Computed values

Task: estimate the HSE06 on r2SCAN geometries result for a Zn atom (bonded to 4 O; 3.67 Å from the defect) at interstitial H (charge -1; as a hydroxyl; nearest metals Zn at 2.5 Å, Zn at 2.5 Å, Zn at 3.2 Å, Ga at 3.6 Å and In at 3.6 Å) in InGaZnO4 (amorphous, low density, 4.75 g/cm³) (remark: such values missed their lab check; a learned potential made the glass; metals trap two of the electrons, and in HSE06 such forms are almost never as stable as charge +1; the sign means little, as η is near 1).
Answer: ⁶⁷Zn quadrupolar coupling constant C_Q -26.8 MHz